DFT results

PBEsol run on SrSnO3 (Imma), +2% biaxial strain in the (100) plane, other dimensions held finished: median optical excitation energy = 7.715 eV, E(ε) − E(0) = 11.14 meV atom⁻¹, average in-plane normal stress (+ tensile, − compressive) = 6.750 GPa
HSE06+BSE run on B3N2P (Fmm2), at 2 GPa finished: median optical excitation energy = 4.778 eV
MGGAC run on orthorhombic caesium lead bromide, -1.6% uniaxial strain along [010] finished: median optical excitation energy = 7.146 eV
rev-vdW-DF2 run on BiAsSb2S3Te3 (No. 6) finished: median optical excitation energy = 1.719 eV